With vdW-DF2, we obtain for Zr$_{4}$Ni$_{5}$Pt$_{3}$Sn$_{4}$ in P$\bar{4}$3m, no. 215 a density of states within about 0.4 eV of the Fermi level of 0.642 states/eV per atom. Calculations on Mg$_{2}$AgAu$_{3}$Hg$_{10}$ in Cm, no. 8 with HSE06 hybrid DFT yield a density of states within about 0.4 eV of the Fermi level of 0.280 states/eV per atom.